DFT-HSE06 predicts that Ti replacing Al in Al4Sb3As (P-43m, no. 215) (alloy with an ordered atomic arrangement) has a nearest-neighbor Ti-As distance (charge state -1) of 2.60 Å and a Ti dopant offset from the lattice site at q = -1 of 0.12 Å.